Computed values

Within HSE06 on r2SCAN geometries, a Zn atom (neighbours O at 1.86, 1.88 and 1.91 Å; nearest metal Ga at 3.06 Å; 4.62 Å from the defect) at an O vacancy (charge +1; the missing O was bonded to 1 Ga and 2 Zn; nearest metals Ga at 1.8 Å, Zn at 2.6 Å, Zn at 2.8 Å, In at 3.0 Å and Ga at 3.7 Å) in amorphous InGaZnO<sub>4</sub> with a low mass density of 4.75 g cm⁻³ (remark: a learned potential made the glass; this form is never the stable one in HSE06) is found to have a N<sub>s</sub>↑ − N<sub>s</sub>↓ in the atom's PAW sphere of 0.004 electrons, an on-site p spin magnetisation within the PAW radius of 0.003 electrons and a local d spin magnetization in the PAW sphere of 0.001 electrons.